Simulation summary

| crystal | space group | system | functional | remark | ΔQ in the one-dimensional configuration coordinate diagram (-1/-2) [amu^½ Å] | maximum ionic displacement between the -1 and -2 charge states [angstrom] |
|---|---|---|---|---|---|---|
| ordered Hf0.5Zr0.5O2 | Pc | Y(Zr)-V(O) pair, 1Hf+2Zr-coordinated O site (mean 2.11 Å), net spin polarization 0 μB in the -1 charge state and 1 μB in the -2 charge state, -1 state taken in its metastable configuration | HISS | one charge is never the lowest (negative U); the pair isn't bound at some charges | 2.28 | 0.13 |